We ran HSE06 on the (11-20) surface of IrKS2 (#164) (11.0 Å film) and found that its calculated band gap is 1.4 eV.